Within SevenNet-0 (machine-learned potential), tetragonal Pd5 Sb1 Y1 (P4/mmm) is found to have a ΔH$_f$ of -0.65 eV/atom.
Within PBEsol, monoclinic Cl4 Cs1 Na2 Tl1 (P2/m) is found to have a softest optical mode frequency at q = 0 (negative if unstable) of 32.05 cm⁻¹, an ε$_∞$ (isotropic average) of 3.083 and a long-wavelength refractive index n$_∞$ averaged over polarisation directions of 1.756.